Compound & Symmetry & Theory & Cell volume per atom [A^3/atom] \\
\hline
Pb2BiAsF4 & P3m1 & rev-vdW-DF2 & 21.6 \\